Compound & Space group & Method & Optical absorption edge at 1 μm⁻¹ (direct transitions only) [eV] & Calculated blueshift of the absorption onset from the bandgap [eV] & Optical absorption edge at 10 μm⁻¹ (direct transitions only) [eV] & Optical absorption coefficient for vertical transitions at a wavelength of 589 nm [per μm] & Theoretical maximum power conversion efficiency of a 0.5 μm thick solar cell from direct absorption [%] \\
\hline
ZnAl4S7 & Pmn21 & r2SCAN+rVV10 shifted to the HSE06 gap & 4.49 & 0.31 & 4.79 & 0.00 & 0.0 \\